* TaNbO₅ in C2/m: DFT (PBEsol) average nearest-neighbor distance around Ta (CN = 6) 1.986 Å, average nearest-neighbor distance around Nb (CN = 6) 1.993 Å
* ordered Ta₁.₅Nb₀.₅O₅ in Cm: DFT (PBEsol) average nearest-neighbor distance around Ta (CN = 6) 1.988 Å, average nearest-neighbor distance around Nb (CN = 6) 1.994 Å
* LaYTa₂O₈ in P2: DFT (PBEsol) average nearest-neighbor distance around Ta (CN = 6) 2.021 Å
* Ti₂TaNbO₈ in Immm: DFT (PBE) average nearest-neighbor distance around Ta (CN = 6) 2.021 Å
* Al₄TaNb₃O₁₆ in Immm: DFT (r2SCAN) average nearest-neighbor distance around Ta (CN = 6) 1.981 Å
* CoTaNbO₆ in Cm: DFT (PBEsol) average nearest-neighbor distance around Ta (CN = 6) 2.013 Å, average nearest-neighbor distance around Nb (CN = 6) 2.023 Å
* M'-YTaO₄: DFT (PBE) average nearest-neighbor distance around Ta (CN = 6) 2.031 Å
* Sr₃HfTaNbO₉ in Amm2: DFT (r2SCAN) average nearest-neighbor distance around Ta (CN = 6) 2.009 Å